Simulation summary

* two-atom system of uncharged Te and Bi in free space, pair energy minus the sum of the isolated-atom energies, lowest state found: scalar-relativistic CCSD(T) (remark: not checked against measurements; lacks spin-orbit coupling, which matters here) potential energy of interaction with the atoms 1.2 Å apart 162.4 eV, potential energy of interaction with the atoms 1.3 Å apart 107.5 eV, potential energy of interaction with the atoms 1.4 Å apart 71.95 eV, potential energy of interaction with the atoms 1.5 Å apart 48.31 eV, potential energy of interaction with the atoms 1.6 Å apart 32.24 eV, potential energy of interaction with the atoms 1.8 Å apart 13.38 eV
* amorphous Al$_{2}$O$_{3}$ surface with an OH density of 7.2 nm⁻², reaction Mo(CO)6 → Mo(CO)5* + CO at a full inhibitor layer of benzotriazole (bound by benzotriazole + OH* → C6H4N3* + H2O; 3.6 per nm²), less one molecule per cell,, 1.11 nm² supercell, gas pressure 10 Pa: transition-state theory on HSE06-D3(BJ)//r2SCAN+rVV10 (remark: not checked against measurements; one patch of a glass that a learned potential made; the slab has a lower form; with estimated vibrations) log10 of the forward rate constant from the adsorbed state (s⁻¹) at 250 °C -1.9
* amorphous-phase InGaZnO$_{4}$, O atom (bonded to 1 Ga and 2 Zn; 3.71 Å from the defect) at an O vacancy holding one H (charge -1; as H on metal; the missing O was bonded to 2 Ga and 1 Zn; nearest metals Ga at 1.6 Å, Zn at 1.6 Å, Ga at 1.9 Å, Zn at 3.6 Å and Ga at 3.8 Å): HSE06 on r2SCAN geometries (remark: such values missed their lab check; a learned potential made the glass; metals trap two of the electrons, and in HSE06 such forms are almost never as stable as charge +1; includes a lasting rearrangement of the glass) C_Q(¹⁷O) 6.36 MHz
* β-Si$_{3}$N$_{4}$, nearest-neighbor V$_\text{N}$–Ti$_\text{Si}$ pair, charge 0, spin 1/2, on the N site with 3 Si at a mean 1.73 Å, about Cs symmetry, nucleus: Si with 3 N at 1.73 to 1.77 Å, 2.66 Å from the atom with the most spin: PBEsol on HSE06 geometries site spin magnetisation (Voronoi-cell integration) 0.111 electrons
* a free-standing (011) film of 8 cation layers cut from monoclinic (P21/c) HfO2, with 1 × (O replaced by 2 Cl) on each face per 37 Å² cell: r2SCAN+rVV10 (remark: not checked against measurements) average Bader charge per cation in cation layer 1 from each surface, both sides averaged 2.59 e, average Bader charge per cation in cation layer 2 from each surface, both sides averaged 2.64 e, average Bader charge per cation in cation layer 3 from each surface, both sides averaged 2.65 e, average Bader charge per cation in cation layer 4 from each surface, both sides averaged 2.65 e
* hexagonal TaSi$_{2}$ in #180, Ru$_\text{Ta}$, element-rich limits at μ$_{i}$ = μ$_{i}$(pure element) or where a vacancy formation energy reaches zero, other compounds neglected: PBEsol on r2SCAN geometries (remark: not checked against measurements) Ru impurity formation energy in the Ta-rich limit, referenced to bulk Ru 0.71 eV, Ru impurity formation energy in the Si-rich limit, referenced to bulk Ru -1.04 eV
* the gas-phase dissociation CrOBr⁺ → CrBr⁺ + O: ωB97M-V//ωB97X-D3(BJ) (remark: not checked against measurements; unsure, as CCSD(T) disagrees; a ground state's spin is unsure) dissociation energy (T = 0 K) 3.55 eV
* dried amorphous SiO2, with strained, exposed Si and 1.4 free OH per nm², Cl atom (in Cl3Si; bonded to Si; one of 3 alike) of reacted SiHCl3 (split into Cl3Si (on O) and H (on Si)), coverage 0.69 per nm²: PBEsol ΔSCF on r2SCAN+rVV10 geometries (remark: not checked against measurements; one small patch, and a learned potential made the glass; the surface is metastable, as it has a lower form; other products may be lower) Cl 2p3/2 binding energy shift relative to Cl bonded to Si in gas-phase SiHCl$_{3}$ -0.58 eV
* the reaction Hhfac* → hfac* + H* on Al-terminated θ-CuAl2(001), Hhfac: hexafluoroacetylacetone (enol), hfac: hexafluoroacetylacetonate: r2SCAN+rVV10//rev-vdW-DF2 (remark: not checked against measurements; the surface itself rearranges) surface reaction energy ΔE, each adsorbate in its own cell -0.43 eV
* AlHCl$_{2}$ adsorbed at the Al-terminated γ-TiAl(110) surface: detailed balance with unit sticking on optB88-vdW//rev-vdW-DF2 (remark: the same calculation in rev-vdW-DF2 missed its lab check on binding energies) log10(k$_{des}$/s⁻¹) at 200 °C -2.6, log10(k$_{des}$/s⁻¹) at 300 °C 0.8, log10(k$_{des}$/s⁻¹) at 400 °C 3.1
* hydrogenated amorphous silicon carbonitride (SiCN:H) with 39% H (modelled as Si36N22C28H54), reaction Si-CH3 + HBr → Si-Br + CH4 of one molecule with one Si-CH3 bond, at one 1.87 Å bond picked as typical, with the attacked Si bonded to 1 H and 3 C, and the leaving C to 3 H and 1 Si at angles of 105°, 113° and 114° to the bond, in the product: r2SCAN+rVV10 (remark: the glass is a bond-switching model) distance of the molecule's bromine atom from the attacked silicon atom 2.27 Å
* Si, V$_\text{Si}$, minimum-energy configuration at every charge state: DD-r2SCAN (remark: the spin is unsure) minimum principal component of the elastic dipole tensor for q = 0 (positive = expansive) -19.9 eV, second-largest principal component of the elastic dipole tensor for charge state 0 (positive if the defect expands the lattice) -19.9 eV, maximum eigenvalue of the elastic dipole tensor P$_{ij}$ for q = 0 (positive = expansive) 0.7 eV
* bare AlN(10-10), surface N atom (bonded to 3 Al, and to B of the adsorbate; level with the adsorbate-free surface's top heavy atom) beside reacted BCl3 (split into BCl2 (on Al and N) and Cl (on Al)), coverage 1.08 per nm²: PBEsol ΔSCF on r2SCAN+rVV10 geometries (remark: its lab check passed, but had no case like this; other products may be lower) N 1s core ionization energy (relative to the vacuum level of the surface with no adsorbate, calibrated using one experimental peak) 403.03 eV, N 1s core-level shift with respect to the substrate line 1.68 eV
* the intermediate in the aqueous cleavage of the Ge-F bond of [GeF5-F]²⁻ by acid hydrolysis with H3O⁺, 3 further explicit waters, etchant at 1 mol/L, dissociative path; at this point: with the bond broken and nothing in its place: ωB97M-V/SMD//B3LYP-D4 intrinsic atomic orbital (IAO) charge on the Ge center 1.98 e, partial charge on the leaving fluorine from intrinsic atomic orbital analysis -0.59 e
* Pb(H$_{2}$O)$_{6}$²⁺ + F⁻ = PbF(H$_{2}$O)$_{3}$⁺ + 3 H$_{2}$O (aqueous): DLPNO-CCSD(T)/CBS//B3LYP-D4 plus ωB97M-V/SMD solvation with no outer waters (remark: the same calculation in ωB97M-V/SMD missed its lab check; the method's mean absolute error on like measurements is 9.5 log units) log K for binding at 25 °C 19.9
* orthorhombic Pt$_{3}$Si in #62, r2SCAN cell and atomic positions, with b > a > c: r2SCAN resistivity–mean free path product for transport along a, constant-λ approximation 35.0 ×10⁻¹⁶ Ω m², product of bulk resistivity and electron mean free path for current along b, with constant mean free path 23.6 ×10⁻¹⁶ Ω m², c-axis ρ₀λ figure of merit in the constant-mean-free-path approximation 29.3 ×10⁻¹⁶ Ω m², ρ·λ (constant-MFP model, with ρ taken as 3/Tr σ) 28.6 ×10⁻¹⁶ Ω m²
* the gas-phase reaction HfCp2Cl2 + SiH(OSiH3)3 → HfHCp2Cl + SiCl(OSiH3)3, second reactant: a molecular model of a hydride; surface modeled: silica: transition-state theory with Eckart tunneling on ωB97M-V//ωB97X-D3(BJ) (remark: not checked against measurements; part of the path wasn't followed, so the barrier may be higher) log10 rate constant (cm3 molecule-1 s-1, 100 °C, high-P limit) -28.6, log10 rate constant (cm3 molecule-1 s-1, 200 °C, high-P limit) -26.0, log10 rate constant (cm3 molecule-1 s-1, 300 °C, high-P limit) -24.4, log10 rate constant (cm3 molecule-1 s-1, 400 °C, high-P limit) -23.2
* vitreous Na$_{2}$Si$_{2}$O$_{5}$, reaction Si-O + H2O → Si-OH + H-O of one molecule with one Si-O bond, at one 1.57 Å bond of the attacked SiO4 unit, selected for low transition-state energy, the leaving O bound to 1 Si and 3 Na at 119°, 119° and 120° from the bond: r2SCAN on r2SCAN+rVV10 geometries (remark: barely checked against measurements; a learned potential made the glass; other bonds change too; probably about 0.2 eV too low, to judge by coupled cluster on molecules; the search is unsure in glasses with a metal; includes the molecule's move from another atom, where it may react more easily; the attacked bond doesn't fully break) activation energy relative to the molecule's lowest-energy state next to the bond 1.18 eV
* reaction RuF4(g) → RuF3(g) + F(g): r2SCAN-D4//ωB97X-D3(BJ) (remark: not checked against measurements) BDE(0 K) 3.97 eV
* vitreous Si$_{2}$N$_{2}$O, reaction Si-O + H2O → Si-OH + H-O of one molecule with one Si-O bond, at the TS for a typical Si–O bond with length 1.64 Å and Si–O–Si angle 128°, attacked Si having 1 O and 3 N neighbors, leaving O having 2 Si: r2SCAN+rVV10 (remark: a learned potential made the glass; the attacked bond doesn't fully break) attacked-Si Bader charge 3.10 e, AIM charge on the departing oxygen atom -1.54 e, Bader charge of the molecule-derived O -1.42 e, Bader charge of the transferred hydrogen 0.66 e
* gas-phase reaction [AlH2(vinyl)]2 → 2 AlH2(vinyl): ωB97M-V//PBE0-D3(BJ) (remark: not checked against measurements) ΔH$_{diss}$(298 K) 128.2 kJ mol⁻¹, Gibbs energy change on reaction at 298 K and 1 bar 76 kJ mol⁻¹, Gibbs energy change on reaction at 500 K and 1 bar 37 kJ mol⁻¹, Gibbs energy change on reaction at 700 K and 1 bar -2 kJ mol⁻¹
* gas-phase dissociation Zn(NMe2)2⁻ → Zn(NMe2) + NMe2⁻: ωB97M-V//ωB97X-D3(BJ) (remark: not checked against measurements; the ion is at best metastable) dissociation energy (T = 0 K) 2.48 eV
* gas-phase dissociative electron attachment e⁻ + InMe3(PMe3) → InMe3⁻ + PMe3: r2SCAN-D4//ωB97X-D3(BJ) (remark: not checked against measurements) thermochemical threshold at 0 K 0.41 eV
* the gas-phase dissociative ionization e⁻ + nacnac → CH3NC(CH3)CHC(CH3)NCH2 + H⁺ + 2 e⁻, parent molecule: the neutral radical of the N,N'-dimethyl-2,4-pentanediiminato ligand: PBE0-D3(BJ)//ωB97X-D3(BJ) (remark: not checked against measurements) thermochemical threshold at 0 K 15.84 eV
* tetragonal Mo$_{5}$Si$_{3}$ in #140, V$_\text{Mo}$, Mo 4b site: r2SCAN + defect scattering theory (remark: not checked against measurements) average residual resistivity per at.% over crystal directions, dilute limit 42.3 μΩ cm per at.%, a-axis residual resistivity per atomic percent in the dilute limit 40.0 μΩ cm per at.%, c-axis residual resistivity per atomic percent in the dilute limit 46.8 μΩ cm per at.%
* an adlayer of CH on Si-terminated hexagonal MoSi2(10-11), 1.07 nm² cell: rev-vdW-DF2 work function at a coverage of 0.9 per nm² 4.93 eV, adsorbate Bader charge, averaged over the adlayer, at 0.9 adsorbates/nm² -1.75 e, work function at a coverage of 3.7 per nm² 4.49 eV, adsorbate Bader charge, averaged over the adlayer, at 3.7 adsorbates/nm² -1.71 e, work function at a coverage of 5.6 per nm² 4.37 eV, adsorbate Bader charge, averaged over the adlayer, at 5.6 adsorbates/nm² -1.71 e
* antipolar orthorhombic (Pbca) ZrO2 with Gd on 12.5% of the cation sites and Nb on 12.5% of the cation sites, stress-free, one quasi-random Zr24Gd4Nb4O64 cell: LDA (remark: not checked against measurements) relative energy with respect to the ferroelectric Pca2_1 phase -9.9 meV per formula unit
* gas-phase reaction Rh(acac)(C4H6) → Rh(C4H6) + acac, C4H6: butadiene, acac: acetylacetonato: a collision-limit estimate on ωB97M-V//PBE0-D3(BJ) (remark: not checked against measurements; unsure, as CCSD(T) disagrees) log10 k$_{∞}$ (s⁻¹), upper bound, 200 °C -24.2, log10 k$_{∞}$ (s⁻¹), upper bound, 300 °C -16.2, log10 k$_{∞}$ (s⁻¹), upper bound, 400 °C -10.6
* wurtzite AlN co-doped with Zn (16.7% of cation sites) and Zr (16.7% of cation sites), σ = 0, Al$_{32}$Zn$_{8}$Zr$_{8}$N$_{48}$ SQS (one configuration), lowest path found for P reversal of 48 f.u., no constraint on the path: HSE06 on r2SCAN+rVV10 geometries theoretical band gap (at the transition state) 2.75 eV
* adlayer of vtms on Cu(111), 0.9 nm² cell, vtms: vinyltrimethylsilane, SiC5H12: rev-vdW-DF2 (remark: at best metastable in rev-vdW-DF2) work function at a coverage of 3.3 per nm² 3.52 eV, adsorbate Bader charge, averaged over the adlayer, at 3.3 adsorbates/nm² -0.16 e
* hexagonal NbReSi in #189, cell and coordinates from the r²SCAN meta-GGA: HSE06 average Fermi velocity 3.62 ×10⁵ m/s
* Mo native oxide, modeled as a-MoO$_{3}$ with 4.1 OH/nm², reaction O-H* + MoO2Cl2 → O-MoO2Cl* + HCl at a full inhibitor layer of aniline (bound by aniline + OH* → C6H6N* + H2O; 2.7 per nm²), 1.46 nm² supercell, gas pressure 10 Pa: transition-state theory on r2SCAN+rVV10 (remark: not checked against measurements; from a constrained structure, not a true saddle; one patch of a glass that a learned potential made; with estimated vibrations) base-10 logarithm of the per-site net rate in s⁻¹ at 250 °C, assuming no competing reactions -1.3, base-10 logarithm of the per-site net rate in s⁻¹ at 400 °C, assuming no competing reactions -1.2, base-10 logarithm of the per-site net rate in s⁻¹ at 550 °C, assuming no competing reactions -1.1